3C-SiC (F-43m), Fe on C's site, neutral, Fe relaxed off the site, like an interstitial beside a vacancy
functional: PBEsol
remark: from a small supercell, whose images affect the defect strongly; rough, as a distortion around the defect is nearly unstable
longitudinal force constant between Fe and each of the 3 nearest Si atoms neighboring it or its starting site: 12.4 eV/Å²
longitudinal force constant between Fe and each of the 3 nearest C atoms neighboring it or its starting site: 4.7 eV/Å²
longitudinal spring constant between iron and its 4th nearest silicon atom among the neighbors of its relaxed and initial positions: -4.2 eV/Å²